Computed values

Q: What does r2SCAN give for Ga6AlAsSb6 in Imm2 (-1% strain applied along the [100] axis)?
A: The lowest optical-branch frequency at the BZ center (negative for an imaginary mode) is 40.65 cm⁻¹.

Q: What does PET-OMat-S (machine-learned potential) give for Zr5Sn in Cmmm?
A: The lowest optical-branch frequency at the BZ center (negative for an imaginary mode) is 98.18 cm⁻¹.

Task: estimate the PBEsol result for Y4Ti4Pb3Ge in I4mm.
Answer: lowest optical-branch frequency at the BZ center (negative for an imaginary mode) 64.82 cm⁻¹

Q: What does r2SCAN give for GaB2P3 in P3m1?
A: The lowest optical-branch frequency at the BZ center (negative for an imaginary mode) is 114.9 cm⁻¹.

Task: estimate the r2SCAN result for CsNa2RhCl6 in R-3 (cell parameters taken from CsAg2RhCl6).
Answer: lowest optical-branch frequency at the BZ center (negative for an imaginary mode) 41.50 cm⁻¹, orientationally averaged electronic relative permittivity ε_r,∞ 2.642, isotropically averaged refractive index n(λ → ∞) 1.625 and linear birefringence (e-ray index minus o-ray index) -0.080

Task: estimate the PBEsol result for Mn2Co3Ga in Cmmm.
Answer: lowest optical-branch frequency at the BZ center (negative for an imaginary mode) 120.3 cm⁻¹

Q: What does LC-ωPBE give for bismuth niobate in C2/c ((001) biaxial strain, ε = +1%)?
A: The lowest optical-branch frequency at the BZ center (negative for an imaginary mode) is 39.87 cm⁻¹.

Q: What does SevenNet-0 (machine-learned potential) give for SrGeP2 in I-42d?
A: The lowest optical-branch frequency at the BZ center (negative for an imaginary mode) is 30.56 cm⁻¹.

Q: What does PET-OMat-S (machine-learned potential) give for Ti2ZrVGe2 in P-4m2 ((001) biaxial strain, ε = -0.5%)?
A: The lowest optical-branch frequency at the BZ center (negative for an imaginary mode) is 106.3 cm⁻¹.

Task: estimate the PBEsol result for PdTe5 in P2/m (shear strain of +3.6% between the [100] and [010] directions).
Answer: lowest optical-branch frequency at the BZ center (negative for an imaginary mode) 60.60 cm⁻¹

Q: What does PBEsol give for SrLaIr4 in F-43m?
A: The lowest optical-branch frequency at the BZ center (negative for an imaginary mode) is 66.16 cm⁻¹.

Q: What does PET-OMat-S (machine-learned potential) give for Ca2Pd3Au in R-3m?
A: The lowest optical-branch frequency at the BZ center (negative for an imaginary mode) is 56.33 cm⁻¹.

Q: What does MACE-MPA-0+D3(BJ) (machine-learned potential) give for LaBiO2Se in I4mm?
A: The lowest optical-branch frequency at the BZ center (negative for an imaginary mode) is 55.88 cm⁻¹.

Q: What does BEEF-vdW give for SrAu2O2 in I4_1/amd?
A: The lowest optical-branch frequency at the BZ center (negative for an imaginary mode) is -107.1 cm⁻¹.

Task: estimate the optPBE-vdW result for ZrRuNiZn in Pmmm.
Answer: lowest optical-branch frequency at the BZ center (negative for an imaginary mode) 129.1 cm⁻¹

Q: What does HSE12s give for RuIrAu2 in I-4m2?
A: The lowest optical-branch frequency at the BZ center (negative for an imaginary mode) is 123.5 cm⁻¹.